Simulation summary

| Formula | System | Functional | Remark | Result |
|---|---|---|---|---|
| a-ZrSiO4 | one Kr atom | rev-vdW-DF2 on r2SCAN+rVV10 geometries | not checked against measurements; a learned potential made the glass; in some cells what the saddle joins is unconfirmed | energy barrier for permeation from the gas phase to the highest saddle point on the most favourable path through the glass, median across 5 simulation cells 3.26 eV; median E_a for diffusion (highest transition state on the easiest route through the glass vs. the most stable site, n = 5 cells) 2.98 eV |
| amorphous In-Ga-Zn oxide (In:Ga:Zn = 5:1:6) | In atom (bonded to 6 O at 2.11 to 2.34 Å), defect-free, quenched sample 5 | r2SCAN with semicore states | such values missed their lab check, which had only other elements; a learned potential made the glass | ¹¹⁵In quadrupole coupling C_Q (eQV_zz/h) 205 MHz |